Calculated properties

1. CoGa2S4 in I-4: DFT-HSE06 electronic permittivity 5.57, refractive index 2.36, birefringence 0.022, reflectance below the gap 0.164, electronic polarisability 20.8 Å³ per formula unit